Simulation summary

crystal & symmetry & system & theory & remark & net magnetic moment [μB/atom] \\
\hline
MnFe$_{5}$Ga$_{4}$ & P4/mmm & - & DFT (LDA) & - & 0.4 \\
NaUO3 & Pm-3m & - & DFT (PBEsol) & - & 0.2 \\
RbEuSe$_{2}$ & R$\bar{3}$m & - & PBEsol+SOC & - & 1.5 \\
CuFeBr$_{2}$I$_{2}$ & P1 & (001) plane strained biaxially by -1% & hybrid DFT (HSE06) & - & 0.0 \\
MnWN$_{2}$ & P6$_{3}$/mmc & - & DFT (PBEsol) & - & 0.6 \\
Ru$_{2}$CoPtNi$_{2}$ & P4mm & - & DFT (LDA) & - & 0.2 \\
Co2AuSn & P4/mmm & +2% biaxial strain in the (100) plane & DFT (LDA) & - & 0.3 \\
TiMnAs & P-62m & - & DFT (r2SCAN) & doubtful & 0.8 \\
KTmO$_{2}$ & R$\bar{3}$m & - & OFR2 & - & 0.5 \\
AmOCl & P4/nmm & +2.25% axial strain along [110] at fixed cross-section & mBEEF & - & 2.0 \\
MnAl$_{2}$SnO$_{6}$ & R3 & - & DFT (LDA) & - & 0.5 \\
Hf$_{2}$Co$_{3}$NiSi$_{4}$ & P$\bar{4}$m2 & - & DFT (LDA) & - & 0.0 \\
TaWCo$_{3}$Cu & R3m & - & DFT (LDA) & doubtful: the result may owe much to the strain of another method's geometry & 0.1 \\
Co$_{3}$Ni$_{5}$Al$_{4}$ & P3m1 & - & DFT (PBEsol) & doubtful & 0.3 \\
CsMnVCl6 & P312 & - & DFT (LDA) & - & 0.8 \\
ordered VSe$_{1.5}$Te$_{0.5}$ & P$\bar{6}$m2 & - & SCAN+rVV10 & - & 0.3 \\
Fe$_{2}$Co$_{5}$Zn & I4/mmm & - & DFT (r2SCAN) & - & 1.8 \\
MnZrO$_{3}$ & R3c & (0001) plane strained biaxially by -0.75% & MS2 & - & 0.0 \\
SrMnF$_{6}$ & P312 & - & hybrid DFT (HSE06) & - & 0.4 \\
NaMoIn2F6 & I4/mmm & - & TPSSh & - & 0.3 \\
PuCo$_{2}$Si$_{2}$ & Fmmm & under uniaxial strain of +2.25% in the [100] direction & DFT (r2SCAN) & - & 0.0 \\
SmCo2P2 & I4/mmm & -0.8% uniaxial strain along [001] & r2SCAN+SOC & doubtful: the cells may be in different spin or electronic states, so their differences needn't come from the stated change & 1.4 \\
NiCo$_{6}$Al & P4/mmm & - & hybrid DFT (HSE06) & - & 1.4 \\
Pt$_{2}$FePd & Imm2 & same cell size and shape as Pt$_{2}$FeCo & DFT (r2SCAN) & - & 1.0 \\